HgHfO3 (R-3c) | vdW-DF2 | effective mass of electrons 0.36 m_e
MgZn4S3Te2 (R3m) | DFT (r2SCAN) | effective mass of electrons 0.18 m_e
Ti2Rh2AsP (P-4m2) | DFT (PBEsol) (remark: doubtful) | effective mass of electrons 0.58 m_e
Be4SeO3 (P-43m) | r2SCAN+D4 | effective mass of electrons 0.44 m_e
Ba3Lu4O9 (R-3) | SCAN+rVV10 | effective mass of electrons 0.46 m_e
Y2WN4 (Fddd) | r2SCAN+D3(BJ) | effective mass of electrons 0.37 m_e
Zr2Pt2GaSb (I-42d) | AM05 (remark: doubtful) | effective mass of electrons 0.95 m_e
Cd5HgSTe5 (P3m1) | TM (remark: doubtful: the gap is so narrow that the bands may be inverted) | effective mass of electrons 0.05 m_e
Li2AgPO4 (I-42m) | v2-sregTM | effective mass of electrons 0.47 m_e
ordered ZnS0.25Te0.75 (I-42m) | hybrid DFT (HSE06) | effective mass of electrons 0.14 m_e
Mg2ScTaO6 (R3) | DFT (r2SCAN) (remark: doubtful) | effective mass of electrons 1.78 m_e
BaSr2Zr3O9 (P4/mmm) | DFT (PBEsol) | effective mass of electrons 0.49 m_e
HfZr3O8 (P1) | DFT (PBEsol) (remark: doubtful) | effective mass of electrons 1.86 m_e
Ga7P3As2Sb2 (R3m) | HISS | effective mass of electrons 0.15 m_e
Sr2HgO2Br2 (C2/m) | hybrid DFT (HSE06) | effective mass of electrons 0.45 m_e
CsMgAgTe2 (I-4m2) | DFT (r2SCAN) | effective mass of electrons 0.20 m_e
ZrVBr6 (P-31m) | r2SCAN+D3(BJ) | effective mass of electrons 1.04 m_e
CdZn2SeTe2 (I-4m2) | DFT (r2SCAN) | effective mass of electrons 0.10 m_e
HfTeF2 (R3m) | DFT (r2SCAN) (remark: doubtful) | effective mass of electrons 1.59 m_e
Sr2CuInO3S (P4/nmm) | DFT (r2SCAN) | effective mass of electrons 0.26 m_e
Ag2SiTeO6 (R3) | DFT (r2SCAN) | effective mass of electrons 0.31 m_e
Ga3AlAs2Sb2 (Pmm2) | DFT (r2SCAN) (remark: doubtful) | effective mass of electrons 0.14 m_e
YIn2AlN4 (Pmm2) | DFT (PBEsol) | effective mass of electrons 0.18 m_e
RbGaGeBr6 (P312) | DFT (r2SCAN) | effective mass of electrons 0.94 m_e